crystal & space group & method & remark & energy of mixing from La3NbO7 and Y3NbO7 in the Cmcm structure [meV/atom] \\
\hline
monoclinic La3Y3Nb2O14 & C2 & WC & doubtful: it includes the strain energy of another functional's geometry & 4.918 \\
orthorhombic LaY2NbO7 & Cmcm & DFT-PBEsol & doubtful: the cell and its end members may not have kept one structure & -29.97 \\